Calculated properties

According to MACE-MPA-0 (machine-learned potential), NiGaSe$_{2}$ (space group Amm2, no. 38) has a transverse acoustic velocity v$_{T}$ in polycrystalline form of 1.694 km/s and an elastic Debye temperature θ$_{D}$ of 205.6 K. According to r²SCAN, HfTiFe$_{4}$ (space group P$\bar{3}$m1, no. 164) (remark: doubtful) has a transverse acoustic velocity v$_{T}$ in polycrystalline form of 3.155 km/s and an elastic Debye temperature θ$_{D}$ of 433.4 K. At the MACE-MPA-0 (machine-learned potential) level, FeSb$_{2}$O$_{6}$ (space group P$\bar{3}$1c, no. 163) shows a transverse acoustic velocity v$_{T}$ in polycrystalline form of 3.523 km/s and an elastic Debye temperature θ$_{D}$ of 516.0 K. At the r²SCAN level, Cu$_{2}$CaSiSSe$_{3}$ (space group Cm, no. 8) shows a transverse acoustic velocity v$_{T}$ in polycrystalline form of 2.007 km/s and an elastic Debye temperature θ$_{D}$ of 240.1 K. At the MACE-MPA-0 (machine-learned potential) level, Ba4TeSI2 (space group Imma) shows a transverse acoustic velocity v$_{T}$ in polycrystalline form of 1.634 km/s and an elastic Debye temperature θ$_{D}$ of 157.4 K. According to PBEsol, Mn2Co3Si (space group P63/mmc) (on the lattice of Ti2Co3Si) has a transverse acoustic velocity v$_{T}$ in polycrystalline form of 2.921 km/s and an elastic Debye temperature θ$_{D}$ of 425.9 K. According to MACE-MPA-0 (machine-learned potential), Sc$_{3}$As$_{2}$Se (space group C2/m, no. 12) (C2/m-type ordering) has a transverse acoustic velocity v$_{T}$ in polycrystalline form of 3.399 km/s and an elastic Debye temperature θ$_{D}$ of 407.8 K. At the r²SCAN level, MnGe (space group P6/mmm) shows a transverse acoustic velocity v$_{T}$ in polycrystalline form of 3.501 km/s and an elastic Debye temperature θ$_{D}$ of 465.9 K. At the r²SCAN level, InScGe$_{2}$O$_{7}$ (space group C2, no. 5) (keeping the YScGe$_{2}$O$_{7}$ lattice) shows a transverse acoustic velocity v$_{T}$ in polycrystalline form of 3.372 km/s and an elastic Debye temperature θ$_{D}$ of 475.9 K. At the PET-MAD-S 1.6 (machine-learned potential) level, Y$_{2}$AsSb (space group P$\bar{3}$m1, no. 164) shows a transverse acoustic velocity v$_{T}$ in polycrystalline form of 2.858 km/s and an elastic Debye temperature θ$_{D}$ of 311.2 K. At the HSE06 level, Mn2PtNiN (space group P4/mmm) (at 10 GPa) shows a transverse acoustic velocity v$_{T}$ in polycrystalline form of 3.247 km/s and an elastic Debye temperature θ$_{D}$ of 475.0 K. At the PBEsol level, FeCo$_{7}$ (space group P$\bar{6}$m2, no. 187) shows a transverse acoustic velocity v$_{T}$ in polycrystalline form of 3.364 km/s and an elastic Debye temperature θ$_{D}$ of 511.8 K. At the PET-OMat-S (machine-learned potential) level, WMoRuCo$_{5}$ (space group P1, no. 1) shows a transverse acoustic velocity v$_{T}$ in polycrystalline form of 3.301 km/s and an elastic Debye temperature θ$_{D}$ of 477.9 K. According to HSE06, niobium(IV) oxide (space group I4$_{1}$/amd, no. 141) has a transverse acoustic velocity v$_{T}$ in polycrystalline form of 4.260 km/s and an elastic Debye temperature θ$_{D}$ of 623.8 K. When NbO2 (tetragonal, I41/a) is measured, the transverse speed of sound is 4.041 km/s (296 K, Hill average from single-crystal constants, ultrasonic pulse) and the Debye temperature is 594.8 K (296 K, from elastic constants, Hill average of measured single-crystal constants). At the PBEsol level, SrZn$_{2}$O$_{3}$ (space group Immm, no. 71) shows a transverse acoustic velocity v$_{T}$ in polycrystalline form of 3.079 km/s and an elastic Debye temperature θ$_{D}$ of 444.5 K. At the MACE-MPA-0 (machine-learned potential) level, MgGeSbAs (space group Ama2) (C2 order with 58% unlike pairs) shows a transverse acoustic velocity v$_{T}$ in polycrystalline form of 1.537 km/s and an elastic Debye temperature θ$_{D}$ of 168.5 K.